Simulation summary

At the r²SCAN level, a Si dangling bond (backed by three Si, a centre of the Pb family) near the interface of HfO2/SiO2/Si(110) (0.9 Å into the Si from interface 1, the upper (110) face of Si against SiO2, total charge 0, reaction: Si• + H2 → Si-H + H) (remark: one path at one site in one model; the released atom ends up bonded, not free; the same calculation in HSE06 missed its lab check) shows a forward barrier of 1.34 eV, a reverse barrier of 0.94 eV and a reaction energy (final less initial state) of 0.40 eV. At the HISS level, an O vacancy near the interface of Al2O3 on cation-terminated In0.5Ga0.5As(001) (0.1 Å into the In0.5Ga0.5As from interface 1, the upper cation-terminated (001) face of In0.5Ga0.5As against Al2O3, total charge +2, reaction: H in the O vacancy + H on a nearby anion → the vacancy + H2) (remark: one path at one site in one model; not checked against measurements) shows a forward barrier of 1.67 eV. According to r2SCAN+rVV10, regular Zn-O bond near the a-Al2O3/a-InGa3Zn2O8 interface (0.5 Å into the amorphous InGa3Zn2O8 from interface 2, total charge 0, reaction: Zn-O + H2 → Zn-H + H-O) (remark: one path at one site in one model; the H2 is bound to the site; the start is hardly a minimum; not checked against measurements) has a forward barrier of 0.01 eV and a reaction energy (final less initial state) of -0.14 eV. At the r2SCAN+rVV10 level, an O vacancy near the SiO2/polar-GaN interfaces (0.7 Å into the amorphous SiO2 from interface 1, the Ga face, (0001), of GaN against SiO2, total charge 0, reaction: the O vacancy + H2 → 2 H on its cations) (remark: one path at one site in one model; not checked against measurements) shows a forward barrier of 0.34 eV, a reverse barrier of 1.66 eV and a reaction energy (final less initial state) of -1.32 eV. At the r2SCAN+rVV10 level, V_O near the SiO2/Si0.75Ge0.25(001) interface, Si0.75Ge0.25 strained to Si (0.1 Å into the amorphous SiO2 from interface 1, total charge 0, reaction: Si-Si + H2O → Si-OH + H-Si) (remark: one path at one site in one model; not checked against measurements) shows a forward barrier of 1.55 eV, a reverse barrier of 2.65 eV and a reaction energy (final less initial state) of -1.10 eV. At the r²SCAN level, a C DB backed by three Si atoms near the interface of SiO2 with the polar faces of 4H-SiC, interface model 2 (0.8 Å into the 4H-SiC from interface 2, the C face, (000-1), of 4H-SiC against SiO2, total charge 0, reaction: C• + H2 → C-H + H) (remark: one path at one site in one model; the same calculation in HSE06 missed its lab check) shows a forward barrier of 0.42 eV, a reverse barrier of 0.34 eV and a reaction energy (final less initial state) of 0.08 eV. At the HSE level, a regular O atom near the interface of amorphous SiO2 on amorphous InGaZnO4 (model 2) (1.7 Å into the amorphous SiO2 from interface 1, total charge +1, reaction: O-H → H on another O, sought towards the channel's middle) (remark: one path at one site in one model; the start is hardly a minimum; not checked against measurements) shows a forward barrier of 0.00 eV and a reaction energy (final less initial state) of -1.17 eV. At the HSE level, oxygen atom at a regular site near the amorphous HfO2/amorphous InGaZnO4 interface (5.6 Å into the amorphous HfO2 from interface 2, total charge +1, reaction: among the atoms of O-H, a step that breaks O-H and forms Zn-O, Hf-O, Hf-H and O-H) (remark: one path at one site in one model; a more direct path may be much lower; not checked against measurements) shows a forward barrier of 1.16 eV and a reverse barrier of 1.58 eV. At the HISS level, an O dangling bond (backed by one Ge) near the interface of GeO2 on Ge(001) (5.0 Å into the amorphous GeO2 from interface 2, total charge 0, reaction: O-H + H′2 → O-H′ + HH′) (remark: one path at one site in one model; not checked against measurements) shows a forward barrier of 3.04 eV, a reverse barrier of 3.04 eV and a reaction energy (final less initial state) of 0.00 eV. According to HSE, a Si dangling bond backed by two Si and one Ge near the interface of the HfO2/SiO2 stack on Si0.75Ge0.25(001) strained to Si (0.4 Å into the Si0.75Ge0.25 from interface 1, the upper (001) face of Si0.75Ge0.25 against SiO2, total charge 0, reaction: Si-H → bare Si + H on a nearby anion) (remark: one path at one site in one model; this method missed its lab check) has a forward barrier of 2.62 eV, a reverse barrier of 0.44 eV and a reaction energy (final less initial state) of 2.18 eV. At the r2SCAN+rVV10 level, O-vacancy defect near the interface of an amorphous Al2O3 film on amorphous In3GaZn2O8 (2.4 Å into the amorphous In3GaZn2O8 from interface 2, total charge 0, reaction: the O vacancy + H2 → 2 H on its cations) (remark: one path at one site in one model; not checked against measurements) shows a forward barrier of 1.36 eV, a reverse barrier of 0.88 eV and a reaction energy (final less initial state) of 0.48 eV. According to r²SCAN, near-interface O vacancy in SiO2/Si(001) (0.0 Å into the Si from interface 1, total charge +1, reaction: Si-H-Si → Si-Si + H on a nearby anion) (remark: one path at one site in one model; more than one step, with one saddle converged; not checked against measurements) has a forward barrier of 1.50 eV and a reverse barrier of 1.08 eV. At the r²SCAN level, O-vacancy defect near the interface of an amorphous Al2O3 film on amorphous InGaZn4O7 (0.2 Å into the amorphous InGaZn4O7 from interface 2, total charge 0, reaction: the O vacancy + H2 → 2 H on its cations) (remark: one path at one site in one model; not checked against measurements) shows a forward barrier of 0.87 eV, a reverse barrier of 1.06 eV and a reaction energy (final less initial state) of -0.20 eV. At the r2SCAN+rVV10 level, an interface-adjacent O vacancy for o-Hf0.5Zr0.5O2(100) on a-SiO2 (1.8 Å into the orthorhombic Hf0.5Zr0.5O2 from interface 1, total charge 0, reaction: the O vacancy + H2 → 2 H on its cations) (remark: one path at one site in one model; not checked against measurements) shows a forward barrier of 0.39 eV, a reverse barrier of 1.53 eV and a reaction energy (final less initial state) of -1.14 eV. At the r2SCAN+rVV10 level, the •Ga≡N3 defect near the interface of Si3N4 on polar-face GaN (0.6 Å into the GaN from interface 1, the Ga face, (0001), of GaN against Si3N4, total charge 0, reaction: among the atoms of Ga-H + HF, a step that breaks Ga-H, Ga-F, Si-F and N-H and forms Ga-F and H-H) (remark: one path at one site in one model; a more direct path may be much lower; not checked against measurements) shows a forward barrier of 1.53 eV and a reverse barrier of 1.07 eV. At the HISS level, a C dangling bond (backed by three C) near the interface of SiO2 on diamond(111) (0.7 Å into the diamond from interface 1, total charge 0, reaction: C• + H2 → C-H + H) (remark: one path at one site in one model; not checked against measurements) shows a forward barrier of 0.66 eV, a reverse barrier of 0.68 eV and a reaction energy (final less initial state) of -0.02 eV. According to RPBE, a Ge dangling bond (backed by two Ge and one Si) near the interface of SiO2 on relaxed Si0.25Ge0.75(001) (0.5 Å into the Si0.25Ge0.75 from interface 2, total charge 0, reaction: Ge-H → bare Ge + H in a nearby bond) (remark: one path at one site in one model; the same calculation in HSE06 missed its lab check) has a forward barrier of 2.05 eV. According to r²SCAN, O-vacancy defect near the interface of an amorphous HfO2 film on amorphous SiO2 (5.5 Å into the amorphous HfO2 from interface 1, total charge 0, reaction: the O vacancy + H2 → 2 H on its cations) (remark: one path at one site in one model; not checked against measurements) has a forward barrier of 0.07 eV, a reverse barrier of 2.27 eV and a reaction energy (final less initial state) of -2.19 eV. According to r²SCAN, an O monovacancy near the interface of ZnO(11-20) capped with amorphous Al2O3 (0.5 Å into the amorphous Al2O3 from interface 1, total charge +2, reaction: H in the O vacancy + H on a nearby anion → the vacancy + H2) (remark: one path at one site in one model; not checked against measurements) has a forward barrier of 0.74 eV. At the r²SCAN level, oxygen atom at a regular site near the amorphous HfO2/amorphous In2O3 interface (6.5 Å into the amorphous In2O3 from interface 2, total charge +1, reaction: O-H → H on another O, sought towards the channel's middle) (remark: one path at one site in one model; may include a change elsewhere in the stack; a doubtful saddle; no saddle lies above both ends; not checked against measurements) shows a forward barrier of 0.00 eV and a reverse barrier of 0.88 eV. At the HISS level, O-vacancy defect near the interface of an amorphous HfO2 film on amorphous InGaZn4O7 (5.4 Å into the amorphous HfO2 from interface 1, total charge +2, reaction: H in the O vacancy + H on a nearby anion → the vacancy + H2) (remark: one path at one site in one model; not checked against measurements) shows a forward barrier of 1.39 eV, a reverse barrier of 0.41 eV and a reaction energy (final less initial state) of 0.98 eV. At the r²SCAN level, a threefold-coordinated Si atom with one dangling bond and three Si neighbours, near the interface between HfO2 and Si(001) (0.6 Å into the Si from interface 1, the upper (001) face of Si against HfO2, total charge 0, reaction: Si-H → H in one of that atom's back bonds) (remark: one path at one site in one model; the same calculation in HSE06 missed its lab check) shows a forward barrier of 1.41 eV, a reverse barrier of 0.09 eV and a reaction energy (final less initial state) of 1.32 eV. At the HISS level, an O vacancy near the interface between amorphous Al2O3 and bixbyite In2O3(001), Al2O3 on top (4.8 Å into the bixbyite In2O3 from interface 2, total charge 0, reaction: the O vacancy + H2 → 2 H on its cations) (remark: one path at one site in one model; not checked against measurements) shows a forward barrier of 0.71 eV, a reverse barrier of 1.73 eV and a reaction energy (final less initial state) of -1.02 eV. According to HSE, a Si dangling bond (backed by three C) near the interface of Al2O3 on 4H-SiC(0001) (0.8 Å into the 4H-SiC from interface 1, the Si face, (0001), of 4H-SiC against Al2O3, total charge +1, reaction: Si-H + H in a bond of the channel → bare Si + H2) (remark: one path at one site in one model; an end point may not be fully relaxed; more than one step, with one saddle converged; this method missed its lab check) has a forward barrier of 0.07 eV. According to HISS, an In dangling bond (backed by two P and one O) near the interface of Al2O3 on In-terminated InP(001) (0.5 Å into the InP from interface 1, the upper cation-terminated (001) face of InP against Al2O3, total charge 0, reaction: In• + H2 → In-H + H) (remark: one path at one site in one model; the released atom ends up bonded, not free; not checked against measurements) has a forward barrier of 1.20 eV. According to HSE, an O vacancy near the interface of amorphous HfO2 on amorphous In3GaZn2O8 (6.0 Å into the amorphous HfO2 from interface 2, total charge +2, reaction: H in the O vacancy + H on a nearby anion → the vacancy + H2) (remark: one path at one site in one model; not checked against measurements) has a forward barrier of 1.94 eV, a reverse barrier of 0.47 eV and a reaction energy (final less initial state) of 1.47 eV. According to HISS, a Si dangling bond (backed by three Si) near the interface of Si2N2O on Si(001) (1.0 Å into the Si from interface 2, total charge 0, reaction: Si-H + HF → Si-F + H2) (remark: one path at one site in one model; the bonds that change differ from those named; not checked against measurements) has a forward barrier of 1.73 eV, a reverse barrier of 2.26 eV and a reaction energy (final less initial state) of -0.54 eV. According to r2SCAN+rVV10, a regular Hf-O bond near the interface of amorphous HfO2 on monolayer WSe2 (2.4 Å into the amorphous HfO2 from interface 1, total charge 0, reaction: Hf-O + H2O → Hf-OH + H-O) (remark: one path at one site in one model; not checked against measurements) has a forward barrier of 1.03 eV. At the HISS level, a near-interface Ga dangling bond backed by three N, Al2SiO5 on GaN(0001) (0.9 Å into the GaN from interface 1, the Ga face, (0001), of GaN against Al2SiO5, total charge 0, reaction: Ga• + H2 → Ga-H + H) (remark: one path at one site in one model; the released atom ends up bonded, not free; not checked against measurements) shows a forward barrier of 0.61 eV. At the HSE level, oxygen vacancy near the interface of (0001)-oriented GaN with Al2O3 (4.7 Å into the amorphous Al2O3 from interface 2, the N face, (000-1), of GaN against Al2O3, total charge +1, reaction: H in the O vacancy → the vacancy + H on a nearby anion) (remark: one path at one site in one model; not checked against measurements) shows a forward barrier of 3.15 eV, a reverse barrier of 0.32 eV and a reaction energy (final less initial state) of 2.84 eV. According to r²SCAN, O-vacancy defect near the interface of an amorphous Al2O3 film on amorphous SiO2 (0.6 Å into the amorphous Al2O3 from interface 1, total charge +1, reaction: H in the O vacancy → the vacancy + H on a nearby anion) (remark: one path at one site in one model; not checked against measurements) has a forward barrier of 2.02 eV, a reverse barrier of 0.27 eV and a reaction energy (final less initial state) of 1.74 eV. According to r2SCAN+rVV10, Ge dangling-bond defect of the Ge_2O≡Ge type near the interface of Al2O3 on Ge(001) (0.3 Å into the Ge from interface 2, the lower (001) face of Ge against Al2O3, total charge 0, reaction: Ge• + HF → Ge-F + H) (remark: one path at one site in one model; the released atom ends up bonded, not free; the start was held apart, and is no minimum; a doubtful saddle; no saddle lies above both ends; not checked against measurements) has a forward barrier of 0.00 eV.